First-principles data

Task: estimate the HSE06 on r2SCAN geometries result for an In atom (bonded to 5 O; 2.76 Å from the defect) at an O vacancy holding two H (charge +2; as one H on metal and a hydroxyl; the missing O was bonded to 3 In and 1 Zn; nearest metals Zn at 1.8 Å, In at 2.2 Å, In at 2.3 Å, In at 2.8 Å and In at 3.0 Å) in indium zinc oxide (amorphous, 1 In per 1 Zn) (remark: such values missed their lab check, which had only other elements; a learned potential made the glass).
Answer: quadrupole coupling C_Q of ¹¹⁵In 223 MHz

Task: estimate the r2SCAN-D4//ωB97X-D3(BJ) result for the reaction of Rh(C5H7O2)(cod) with BCl$_3$ in the gas phase to give Rh(cod)Cl and BCl$_2$OC(CH$_3$)(CHC(CH$_3$)(O)) (acac: acetylacetonate, cod: 1,5-cyclooctadiene) (remark: not checked against measurements).
Answer: reaction enthalpy at 298 K -37.6 kJ/mol